Computed values

Sc8CN3S3 [R-3m, rhombohedral], point defect V(N)^{0}, 30-atom host supercell by r2SCAN -> mean radial shift ⟨Δr⟩ of the defect's first neighbours (negative if inward) 0.085 Å, largest atomic shift in the host crystal 0.087 Å
In3Ga4P4As3 [R3m], neutral In vacancy (next to 3 As and 1 P), 42-atom cell by r2SCAN -> mean radial shift ⟨Δr⟩ of the defect's first neighbours (negative if inward) -0.376 Å, largest atomic shift in the host crystal 0.450 Å
CdZnSeTe [P1, triclinic], point defect V(Zn)^{0} (site 1 of 4), 32-atom host supercell by r2SCAN -> mean radial shift ⟨Δr⟩ of the defect's first neighbours (negative if inward) -0.172 Å, largest atomic shift in the host crystal 0.283 Å
Mn4GaGe3 [R3, rhombohedral], point defect V(Mn)^{0} (next to 2 Ga, 5 Ge and 6 Mn), 32-atom host supercell by PBEsol -> mean radial shift ⟨Δr⟩ of the defect's first neighbours (negative if inward) -0.022 Å, largest atomic shift in the host crystal 0.174 Å